First-principles data

With DFT (PBEsol), we obtain for Sn$_{4}$Tl$_{2}$AgCuP$_{8}$ (C2, no. 5) an average distance from Cu to its 4 nearest neighbors of 2.292 angstrom and an average distance from Ag to its 4 nearest neighbors of 2.429 angstrom.